Simulation summary

With r2SCAN, we obtain for trigonal As2Sr3 (P-3m1, No. 164) (remark: doubtful: it relaxed to a cell whose proportions differ from the given one's by over 8%) an elastic Debye temperature of 180.8 K.
With PBEsol, we obtain for BaRuO3 (P21/m) (on the lattice of SrRuO3) an elastic Debye temperature of 444.6 K.